Computed values

rev-vdW-DF2 run on reaction RhCp(CO)2* + O* → Rh(cyclo[CCHCHCHCH])(CO)2* + OH* on Rh(100) (remark: this method missed its lab check; an adsorbate's ring lies on the surface, and has nearly left its metal) finished: transition-state energy relative to the separately adsorbed reactants = 1.26 eV